thermal ALD of MoSi2 on Si-terminated hexagonal MoSi2(10-11) by sequential exposure to MoF5, Si2Cl6 and H2, doses: 10 Pa for 2 s then 100 Pa for 10 s then 100 Pa for 10 s, with 5 s purges
functional: a mean-field microkinetic model on r2SCAN+rVV10//rev-vdW-DF2 (worse than guessing on published processes)
remark: this model missed its lab check; saturation is unsure, as dense layers rebuild the surface; self-limited growth, off the film's composition
net number of Mo atoms deposited per unit area per cycle at 400 °C: 0.18 atoms/nm²
net number of Si atoms deposited per unit area per cycle at 400 °C: 0.00 atoms/nm²

thermal atomic layer deposition of Mo on Mo(111) from Mo(C6H6)2 and H2O, with Mo(C6H6)2 dosed first, doses: 10 Pa for 2 s then 100 Pa for 10 s, with 5 s purges
functional: a mean-field microkinetic model on r2SCAN+rVV10//rev-vdW-DF2 (worse than guessing on published processes)
remark: this model missed its lab check; the model has no sink for the precursor's carbon, so any that stays limits growth; saturation is unsure, as dense layers rebuild the surface; no growth of Mo, with solid C favoured; that may be false, as this functional puts deposition too far uphill
net number of Mo atoms deposited per unit area per cycle at 100 °C: 0.00 atoms/nm²